crystal & symmetry & method & calculated E$_{gap}$ [eV] \\
\hline
NbMoPtAl5 & Pmm2 & AM05 & 0.0 \\